First-principles data

At the DFT-r2SCAN level, ZrPtGe2 (space group Pmn21) shows an energy of formation of -0.60 eV per atom.
At the DFT-PBE level, niobium pentoxide (Nb2O5) (space group Cmmm) shows an energy of formation of -2.64 eV per atom. In the lab, Nb2O5 (phase not stated) shows a formation enthalpy of -455.2 kcal/mol (298 K, combustion calorimetry).
According to DFT-PBEsol, Ga4As3P (space group P-43m) has an energy of formation of -0.33 eV per atom.
At the PET-OMat-S (machine-learned potential) level, Ag4PtIr3 (space group P-6m2) shows an energy of formation of 0.27 eV per atom.
At the DFT (LDA) level, a 2D sheet of BiPbTi2O6 (space group R3) (1L) (remark: doubtful: it includes the strain energy of another functional's geometry) shows an energy of formation of -2.43 eV per atom.
According to DFT (LDA), Sn2GeSi2 (space group Imm2) (remark: doubtful: it includes the strain energy of another functional's geometry) has an energy of formation of 0.13 eV per atom.
According to PBE+D3, lanthanum gallate (LaGaO3) (space group Imma) has an energy of formation of -2.78 eV per atom.
At the PET-OMat-S (machine-learned potential) level, Ta3Hf5Si8 (space group Pmm2) shows an energy of formation of -0.36 eV per atom.
According to DFT-PBE, WTa3N4 (space group P-6m2) has an energy of formation of -0.87 eV per atom.
According to DFT-PBE, PtPd3Se8 (space group R-3) (remark: doubtful: it includes the strain energy of another functional's geometry) has an energy of formation of -0.21 eV per atom.
At the DFT-PBEsol level, Pt6GeSi2 (space group P-6) shows an energy of formation of -0.58 eV per atom.
At the SevenNet-0 (machine-learned potential) level, YSiGeTaO8 (space group I-4) shows an energy of formation of -2.67 eV per atom.